rev-vdW-DF2//r²SCAN+rVV10 run on Ir(111)-(2×2)-O (0.25 ML O in fcc hollows) with 11.8 F per nm² adsorbed, removal of one surface atom as IrF4(g), 1.02 nm² cell (remark: not checked against measurements; a rebuilt layer, which a real surface needn't reach; an upper bound; r2SCAN+rVV10's magnetism here may be an artefact) finished: removal energy at the easiest site found, with any ligands taken from the surface = 2.05 eV
rev-vdW-DF2 run on migration of the C atom from a deeper site toward the Al-terminated (110) surface of Al3Ti, 1.4 C atoms/nm², from its most stable site up to 2.15 Å deep to that on the surface (remark: not checked against measurements) finished: overall activation energy (no ZPE) = 1.54 eV, barrier zero-point correction ΔZPE = -0.04 eV
r²SCAN ΔSCF on r²SCAN+rVV10 geometries run on HfO2(001) (monoclinic, aminated, 3.8 bridging NH2 + 3.8 bridging OH per nm²), surface Hf atom (bonded to 6 O; 1.7 Å below the adsorbate-free surface's top heavy atom) beside reacted Sn(NMe2)4 (turned into C8H25N4Sn (with H from the slab, on Hf and N)), coverage 0.95 per nm² (remark: its lab check passed, but had no case like this; the surface is metastable, as it has a lower form; its calibration, in a metal, may not carry over; other products may be lower; less sure for a transition metal in a compound) finished: BE(Hf 4f7/2) relative to E_vac of the surface prior to adsorption (single-line experimental calibration) = 20.36 eV
HSE06 run on zinc-blende GaAs (F-43m), interstitial Fe, net spin 4 μB at charge +2 and 3 μB at charge +1, in a metastable form at charge +1 (remark: such values missed their lab check) finished: full width at half maximum of the emission band at 0 K for electron capture at charge +2 = 0.12 eV, free-to-bound emission linewidth at 0 K (hole capture in charge state +1) = 0.12 eV
r²SCAN+rVV10 on r²SCAN geometries run on Rh (No. 225), (111) cleavage through a layer of substitutional Mo on Rh sites, 4.0 Mo per nm² or 1 per 4 primitive cells of the plane, neutral cell, cut between atomic planes 2.19 Å apart (remark: not checked against measurements; r2SCAN probably overstates the clean faces' magnetism) finished: relaxed work of separation W_sep (both surfaces combined) = 5.59 J/m²
RPBE//r²SCAN+rVV10 run on clean (2×2)-reconstructed InN(000-1) with indium adatoms, reaction Al(CH3)3(g) → Al(CH3)2* + CH3* (dissociative adsorption; Al(CH3)2 goes to the N rest atom and CH3 to the In adatom) at an adatom and the nearest rest atom (bare In and bare N), 1.30 nm² cell (remark: r2SCAN+rVV10 missed its lab check on barriers) finished: activation barrier from the adsorbed state = 0.03 eV, ΔE‡ measured from the infinitely separated reactants = -1.23 eV, ΔE‡_rev = 1.10 eV
HSE06 run on C dangling bond (backed by three Si, a C adatom on the hollow site) with added H near the interface of SiO2 on the polar faces of 4H-SiC (model 3), 0.4 Å into the amorphous SiO2 from interface 1, the Si face, (0001), of 4H-SiC against SiO2 (remark: one site in one model; one charge is only metastable; a lower structure may be missing; this method missed its lab check) finished: ε(0/-1) − E_VBM, 4H-SiC = 3.49 eV
r2SCAN run on InAl3As4 (No. 215), As-site S (S_{As}), an ordered alloy finished: net atomic charge of S from Bader analysis, defect charge state +1 = -1.52 e, net atomic charge of S from Bader analysis, defect charge state -1 = -1.58 e